First-principles data

clean Cu(111) vs. amorphous SiO2 with 4.1 OH/nm², initial uptake of isopropoxodimethylaluminium after the inhibitor (dimethylamino)trimethylsilane (100 Pa; a layer with a one-molecule gap in each cell wherever it stays), precursor gas at 10 Pa
functional: transition-state theory on optB88-vdW//r2SCAN+rVV10 (no better than guessing on published processes)
remark: r2SCAN+rVV10 missed its lab check on sticking probabilities; first steps on ideal surfaces, not a film's selectivity; one patch of a glass that a learned potential made; the reference surface relaxed to a lower form; the slab has a lower form; this approach missed its lab check on selectivity; uptake on Cu(111) may be too high; uptake on SiO2 is rough
log10[uptake rate on Cu(111) / uptake rate on SiO2] at 150 °C: -0.1
log10[uptake rate on Cu(111) / uptake rate on SiO2] at 250 °C: -0.5